compound; system; method; mean coordination bond length ⟨Bi–NH3⟩ [Å]; mean bismuth–oxygen distance for inner-sphere water ligands [Å]; number of hydrogen bonds donated to outer-sphere water molecules; hydrogen-bond number NHB (donor: outer waters, acceptor: solute)
[Bi(NH₃)₄(H₂O)₄]³⁺ dissolved in water; dodecahedral geometry, singlet state; B3LYP-D4/C-PCM with 12 explicit outer waters; 2.451; 2.838; 13; 3